Simulation summary

(111) L12 TiIr₃ surface, d_slab = 11.1 Å | HSE06 (remark: doubtful: it includes the strain energy of another functional's geometry) | surface energy: 2.87 J/m2
(112̄0) rhombohedral Mo₂CoNiSi₂ surface (space group R3m), d_slab = 5.8 Å | r2SCAN | surface energy: 2.00 J/m2
(010) orthorhombic MgOsO₄ surface (space group Cmmm), d_slab = 16.2 Å | HSE06 (remark: doubtful: it includes the strain energy of another functional's geometry) | surface energy: 0.75 J/m2
MoRuGe4 (space group P21/m), (100) surface, 12.6 Å film | r2SCAN | surface energy: 1.22 J/m2
(110) orthorhombic IrRh surface (space group Pmmn), d_slab = 4.4 Å | PET-MAD-S 1.6 (machine-learned potential) | surface energy: 2.53 J/m2
(110) tetragonal Ta₃VW₄ surface (space group P4/mmm), d_slab = 6.7 Å | HSE06 (remark: doubtful: it includes the strain energy of another functional's geometry) | surface energy: 3.27 J/m2
(010) orthorhombic K₂Ag₂GeSe₄ surface (space group Fddd), d_slab = 10.2 Å | PET-OMAD-S (machine-learned potential) | surface energy: 0.24 J/m2
(001) monoclinic RuInO₄ surface (space group P2/c), d_slab = 7.8 Å | PBEsol (remark: not the ground state; doubtful) | surface energy: 1.21 J/m2
(110) orthorhombic V₂RhPt₃ surface (space group Pmm2), d_slab = 4.4 Å | HSE06 (remark: doubtful: it includes the strain energy of another functional's geometry) | surface energy: 2.00 J/m2
(110) cubic YRuRhSn surface (space group F4̄3m), d_slab = 9.2 Å | LDA (remark: doubtful: it includes the strain energy of another functional's geometry) | surface energy: 1.78 J/m2
(100) orthorhombic Fe₂Pd₆Cu surface (space group Fmmm), d_slab = 5.8 Å | PBEsol | surface energy: 1.96 J/m2
(010) monoclinic Tl₂PdHgCl₆ surface (space group C2/m), d_slab = 10.2 Å | HSE06 | surface energy: 0.13 J/m2
(112̄0) rhombohedral CoCuAl₅ surface (space group R3m), d_slab = 4.2 Å | MACE-MPA-0 (machine-learned potential) | surface energy: 1.24 J/m2
(110) Ni surface, d_slab = 3.7 Å | EAM (force field) | surface energy: 2.12 J/m2 [measured: Ni (Fm-3m): mean surface energy 2.28 J/m² (solid-vapor surface)]
(010) monoclinic SrCa₅Se₆ surface (space group C2/m), d_slab = 12.6 Å | PBEsol | surface energy: 0.89 J/m2
(001) triclinic Cd₂CuP₂O₈ surface (space group P1̄), d_slab = 13.0 Å | r2SCAN+D3(BJ)-ATM | surface energy: 0.56 J/m2
(110) tetragonal Ta₃Ag₂ surface (space group I4/mmm), d_slab = 4.7 Å | PET-MAD-S 1.6 (machine-learned potential) | surface energy: 1.92 J/m2
(110) tetragonal Ta₃TiVC₅ surface (space group I4mm), d_slab = 8.7 Å | OFR2 (remark: doubtful: it includes the strain energy of another functional's geometry) | surface energy: 1.61 J/m2
PtNi5 (space group P-3m1), (10-10) surface, 6.6 Å film | r2SCAN | surface energy: 2.17 J/m2
(110) monoclinic Sr₄Cu₂Al₃ surface (space group C2/m), d_slab = 11.7 Å | PBEsol | surface energy: 0.84 J/m2
PdSnSe2 (space group R-3m), (11-20) surface, 7.9 Å film | r2SCAN+SOC | surface energy: 0.44 J/m2
(0001) rhombohedral Ti₂TaMo₂ surface (space group R3̄m), d_slab = 4.6 Å | r2SCAN | surface energy: 2.33 J/m2
(010) monoclinic Y₄N₂S₂Se surface (space group C2/m), d_slab = 3.8 Å | PET-MAD-S 1.6+D3(BJ) (machine-learned potential) | surface energy: 1.03 J/m2
(100) tetragonal Ta₄AlSi surface (space group I422), d_slab = 6.2 Å | PBEsol | surface energy: 3.17 J/m2
(112̄0) rhombohedral Hf₂CSb surface (space group R3̄m), d_slab = 10.1 Å | PBEsol | surface energy: 1.91 J/m2
(101̄0) hexagonal Mn₃Cu₄Ge₂ surface (space group P6̄2m), d_slab = 12.0 Å | r2SCAN+rVV10 (remark: doubtful: it includes the strain energy of another functional's geometry) | surface energy: 1.52 J/m2
(010) orthorhombic MnFe₂Co₈Ni surface (space group Cmm2), d_slab = 15.7 Å | HSE06 (remark: doubtful: it includes the strain energy of another functional's geometry) | surface energy: 1.40 J/m2
(100) tetragonal Ta₆VFe surface (space group I4/mmm), d_slab = 6.7 Å | PBEsol | surface energy: 2.74 J/m2
(110) cubic Nb₂CrMn surface (space group Fm3̄m), d_slab = 10.8 Å | PET-OMat-S (machine-learned potential) | surface energy: 2.42 J/m2
(112̄0) rhombohedral ordered In₀.₂Ga₀.₈P₀.₂Sb₀.₈ surface (space group R3m), d_slab = 6.4 Å | HSE06 (remark: doubtful: it includes the strain energy of another functional's geometry) | surface energy: 0.48 J/m2
HgZnTe2 (space group Pna21), (100) surface, 7.7 Å film | PET-OMat-S+D3(BJ) (machine-learned potential) | surface energy: 0.32 J/m2
(101̄0) D019 WIr₃ surface, d_slab = 14.3 Å | r2SCAN+D3(BJ)-ATM | surface energy: 3.48 J/m2